When ε-NiIn is calculated with LAK (remark: not checked against measurements), the product ρλ of resistivity and mean free path (constant mean free path, along a) is 36.5 ×10⁻¹⁶ Ω m², the product ρλ of resistivity and mean free path (constant mean free path, along c) is 6.09 ×10⁻¹⁶ Ω m² and the product ρλ of resistivity and mean free path (constant mean free path, averaged over directions) is 13.7 ×10⁻¹⁶ Ω m². We ran DFT (r2SCAN) on delta-AuSn (P63/mmc) (r2SCAN structure) and found that its product ρλ of resistivity and mean free path (constant mean free path, along a) is 10.6 ×10⁻¹⁶ Ω m², its product ρλ of resistivity and mean free path (constant mean free path, along c) is 12.3 ×10⁻¹⁶ Ω m² and its product ρλ of resistivity and mean free path (constant mean free path, from the conductivity's mean over directions) is 11.1 ×10⁻¹⁶ Ω m².